Calculated properties

Within HSE06, interstitial H near the interface of amorphous Al2O3 on β-Ga2O3(-201) (1.1 Å into the amorphous Al2O3 from interface 2, bonded to 1 O at charge +1, bonded to 1 Ga at charge -1) (remark: one site in one model; one charge is only metastable; the H stays a proton, with its electrons on the stack's own atoms; this method missed its lab check) is found to have a (+1/0) charge-state transition level above the valence-band edge of β-Ga₂O₃ of 5.30 eV, a transition level below conduction band of β-Ga2O3 (+1/0) of -1.11 eV, a (+1/0) charge transition level above the a-Al₂O₃ VBM of 4.59 eV and an EC − Et (+1/0, a-Al₂O₃) of 0.85 eV.